Simulation summary

NH3* → NH2* + H* on ethylbenzene-precovered Ru(10-15) (1.8 molecules/nm²), 1.69 nm² cell, PhEt: ethylbenzene / RPBE//rev-vdW-DF2 (remark: not checked against measurements) / ΔEr (each adsorbed species calculated separately): -0.51 eV
α-quartz SiO2(0001) with 9.7 geminal silanols per nm², band of the antisymmetric Si-O stretch of OH bonded to Si (mixed with the bend of OH bonded to Si; 2 modes per cell) at the reacting site before the step O-H* + HfCl4 → O-HfCl3* + HCl, 1.4 nm² cell / GGA-PBEsol / average length of the stretching bonds: 1.633 Å
clean amorphous Al2O3 surface, surface O atom (bonded to H and 2 Al; donating an H bond to O; level with the adsorbate-free surface's top heavy atom) beside reacted acetic acid (split into C2H3O2 (on Al) and H (on O)), adsorbed at an areal density of 0.90/nm² / PBEsol ΔSCF on r²SCAN+rVV10 geometries (remark: one small patch, and a learned potential made the glass; other products may be lower) / O 1s binding energy (referenced to the vacuum level of the adsorbate-free surface, calibrated to one measured line): 537.81 eV / O 1s BE shift from the substrate signal: 0.92 eV
splitting of surface-bound SiF2N(CH3)2 into surface-bound SiFN(CH3)2 and one fluorine adatom on the molybdenum/silicon-terminated (110) face of tetragonal MoSi2 / rev-vdW-DF2 (remark: this method missed its lab check) / forward activation barrier from the adsorbed reactant: 1.13 eV